First-principles data

Ru5Ir in R32, neutral Ru vacancy (next to 3 Ir and 9 Ru), 24-atom cell, Ir-rich | MACE-MPA-0 (machine-learned potential) | formation enthalpy: 2.67 eV
carborundum (SiC) in Imm2, Cᵢ (q = 0) defect, 32-atom simulation cell, -3% equibiaxial strain parallel to (110) | GGA-PBEsol | largest host-atom relaxation distance: 0.648 Å
AsIMg₂(112̄0) slab in R3m, 8.8 Å thick film | PBE+D3(BJ) | E_vac − E_CBM: 3.83 eV
scandium orthoaluminate (ScAlO₃) in R32, In(Sc) defect, 1 out of 8 | GGA-PBEsol | theoretical width of the largest electronic gap close to E_F: 4.406 eV | theoretical ε(lowest unoccupied) − ε(highest occupied): 4.406 eV
PtNiGe2 in Pmc21, (010) surface, 18.2 Å film | DFT-LDA | average DOS within approximately ±0.2 eV of the Fermi level: 0.448 states/eV per atom
As₄LiNaSn₄ in P1̄, In(Sn) defect (site 1 of 2), 1 out of 12 | PET-OMat-S (machine-learned potential) | energy of substitution: 0.16 eV
MgO₂Zn(112̄0) slab in P3m1, 9.8 Å thick film | revPBE | IP: 5.62 eV
AlN in F-43m, Cd substituting for Al, 1 in 27 | LDA+U | net spin magnetic moment per cell: 0.997 μ_B | largest single-site spin moment (m_max): 0.113 μ_B
Cd₃S₃TeZn in R3m | PET-MAD-S 1.6+D3(BJ) (machine-learned potential) | volume per atom: 25.6 A^3/atom
VWSi4 in C2/m, (110) surface, 8.8 Å film | GGA-PBEsol | average DOS within approximately ±0.2 eV of the Fermi level: 0.589 states/eV per atom
HfZrSnSe6 in Cm, sheet, 1 layer | DFT-LDA | E_vac − E_CBM: 5.69 eV
S₂Se₃Te₃Ti₄ in P3m1, Sb(Te) defect (site 3 of 3), 1 out of 9 | PBE+D3(BJ) | lattice parameter a: 3.446 Å | unit-cell edge length c: 25.76 Å | avg. dopant–NN distance (3 neighbors): 2.979 Å | lattice volume change on a per-atom basis: -1.039 %
B4N3As in Pmm2, #25, substitutional Zn on the B site (next to 3 N), 1 out of 16 | revTPSS (remark: doubtful: it includes the strain energy of another functional's geometry) | energy of substitution: 1.89 eV
TlAlPAs in Pm, (010) surface, 6.2 Å film | GGA-PBE | E_vac − E_CBM: 4.49 eV
CN₂Ta₃(010) slab in Amm2, 18.4 Å thick film | GGA-PBE | mean nearest-neighbor separation: 2.077 Å | separation of the film's two opposite outermost atomic planes: 17.48 Å | minimum nearest-neighbour distance: 1.980 Å
GaInS₂ in P3m1, 2D sheet, 1-layer | PBE+D3(BJ) (remark: doubtful) | IP: 6.20 eV